First-principles data

Q: What does HSE06 on r2SCAN+rVV10 geometries give for Sc-doped antipolar orthorhombic Pbca ZrO2 with 6.25% Sc on the cation sites and 1.56% charge-compensating O vacancies on the O sites (zero external stress, random alloy modelled by one Zr30Sc2O63 SQS) (remark: not checked against measurements)?
A: The energy above the polar orthorhombic phase (Pca2_1) is -4.1 meV per formula unit.